CaAlNbIr2 in #119 was studied in GGA-PBEsol, where its volume equals 18.9 Å³/atom.